a-C:H (36 at.% H, C96H54), reaction C=C + HCl → C(Cl)-CH of one molecule with one C=C bond, at one 1.37 Å bond picked for a low product, with the attacked C bonded to 1 H and 2 C, and the double bond's other C to 3 C at angles of 108° and 127° to the bond, with the molecule beside it, before it reacts by r2SCAN+rVV10 (remark: the glass is a bond-switching model; other bonds change too; the molecule is no longer intact at the start) -> partial charge of the attacked carbon from Bader analysis -0.08 e, Bader atomic charge of the other C in the double bond 0.03 e, QTAIM charge of the molecule's Cl atom -0.78 e, atoms-in-molecules (AIM) net charge of the transferred hydrogen 0.15 e